Task: estimate the rev-vdW-DF2 result for an ordered monolayer of the amine C4H11N (R-NH2 → RNH2*, R = butyl) on bare tetragonal SrTiO3(001), SrO-ended (3.3 molecules per nm², 1 per cell) (remark: this kind of calculation missed its lab check).
Answer: monolayer thickness (from the uncoated surface's top atom to the molecules', not counting H) 3.7 Å

Task: estimate the rev-vdW-DF2 result for an ordered monolayer of the thiol C6H6S (R-SH → RS* + H*, R = phenyl, H* on a surface anion) on clean rutile SnO<sub>2</sub>(110) (3.11 molecules per nm², 2 per cell) (remark: this kind of calculation missed its lab check; sensitive to the slab's thickness).
Answer: monolayer thickness (from the uncoated surface's top atom to the molecules', not counting H) 4.1 Å